Computed values

| Compound | Space group | Case | Method | Remark | Result |
|---|---|---|---|---|---|
| In6GaP7 | Imm2 | - | HSE06 hybrid DFT | - | calculated largest eigenvalue gap in the neighborhood of the Fermi level 1.478 eV; calculated energy gap between occupied and unoccupied states 1.478 eV |
| Li2TlAsSe2S2 | Fmm2 | - | DFT-LDA | - | reciprocal of the direction-averaged inverse hole effective mass 0.384 m₀; maximum zone-centre phonon frequency ω_max of the modelled cell 384.9 cm-1; alloy formation enthalpy from the I-42m parent compounds Li2TlAsS4 and Li2TlAsSe4 -2.941 meV atom⁻¹ |
| Ta3V2C5 | C2/m | - | DFT (PBEsol) | - | near-Fermi-level density of states (DOS, window half-width ≈ 0.4 eV) 0.381 states/eV per atom |
| Zn4SeTe3 | P-43m | Sb(Zn), 1/16 substitution | SOGGA | - | net μ_spin per cell 0.924 μB; largest local magnetic moment (spin contribution) 0.198 μB |
| MgLaGa2Al | I-4m2 | neutral Mg-on-Ga antisite, 25-atom cell | optB86b-vdW | - | near-Fermi-level density of states (DOS, window half-width ≈ 0.4 eV) 0.413 states/eV per atom |
| Ag2Al2TeSe3 | C2 | - | r2SCAN meta-GGA | - | reciprocal of the direction-averaged inverse hole effective mass 0.423 m₀; alloy formation enthalpy from the I-42d parent compounds AgAlTe2 and AgAlSe2 10.18 meV atom⁻¹ |
| Mn2Pt5Zn | Pbam | - | MACE-MPA-0 (machine-learned potential) | without LO-TO splitting | top zone-centre optical mode 215 cm-1 |
| GaAl4As2Sb3 | Cm | - | HSE06 hybrid DFT | - | optical transition energy (median) 4.445 eV |
| Ti4Rh5Cu | P4/mmm | neutral Cu vacancy, 40-atom cell | r2SCAN+SOC | - | near-Fermi-level density of states (DOS, window half-width ≈ 0.4 eV) 0.817 states/eV per atom |
| SnSiO4 | P63mc | - | DFT (PBEsol) | - | average volume per atom 22 Å^3/atom |
| Rh | Fm-3m | Pb substituting for Rh, 1 in 27 | r2SCAN meta-GGA | - | substitutional energy 0.9 eV |
| CaMgIn | P4/nmm | - | DFT (PBEsol) | - | lowest optical-branch frequency at the BZ center (negative for an imaginary mode) 70.90 cm-1 |